First-principles data

a-InGaZnO4 (cooling rate 3 K/ps), Ga atom (bonded to 4 O at 1.79 to 1.88 Å), defect-free, quenched sample 8 by r2SCAN with semicore states (remark: such values missed their lab check; a learned potential made the glass; the sign means little, as η is near 1) => gallium-71 quadrupolar coupling C_Q -26.0 MHz